r2SCAN+rVV10 predicts that an unsupported (112) nanosheet comprising 8 cationic layers of t-Hf0.5Zr0.5O2 (P42/nmc) (3 HCl adsorbed on each side of the slab per 37 Å² cell, Hf and Zr on alternating planes, indexed to a 3.6 × 3.6 × 5.2 Å bulk cell) (remark: not checked against measurements; it may have no barrier to the lower form; sensitive to the arrangement of H; only metastable) has a mean bond length in cation layer 1 (counted from the face with the higher vacuum level) of 2.247 Å, a mean bond length in cation layer 2 (counted from the face with the higher vacuum level) of 2.120 Å, a mean bond length in cation layer 3 (counted from the face with the higher vacuum level) of 2.188 Å, a mean bond length in cation layer 4 (counted from the face with the higher vacuum level) of 2.125 Å, a mean bond length in cation layer 5 (counted from the face with the higher vacuum level) of 2.160 Å and a mean bond length in cation layer 6 (counted from the face with the higher vacuum level) of 2.117 Å.